Simulation summary

O dangling bond on a single Al with the O exchanged for F, near the interface of amorphous Al2O3 deposited on monolayer WSe2, 1.2 Å into the amorphous Al2O3 from interface 2
functional: HSE06+D3(BJ)
remark: one site in one model; shallow levels aren't counted; includes a wider rearrangement of the stack
most stable charge state from VBM to CBM of ML WSe2: 0.00 e